Within r²SCAN, Ru7W(10-11) surface (space group #187) (terminated by 2 Ru, with 2 Ru and WRu beneath) is found to have a workfunction of 4.5 eV.
As on Se's site in Ag3PSe4 (space group Pmn21) (site 4b at 0.23 0.64 0.5) was studied in HSE06, where its acceptor level (0/-1) above Ev equals 0.81 eV and its acceptor level (0/-1) below Ec equals 0.59 eV.